First-principles data

Compound  Symmetry  Case  Theory  Result
ordered Mg$_{0.25}$Cd$_{0.25}$Zn$_{0.5}$O  P3m1, #156  +2.25% biaxial strain in the (11-20) plane, other dimensions held  PBE0@PBE  calculated minimum vertical band gap 2.670 eV
ordered In$_{0.5}$Ga$_{0.5}$AlSe$_{3}$  Cm, #8  -  DFT-r2SCAN  average volume per atom 28 Å³ per atom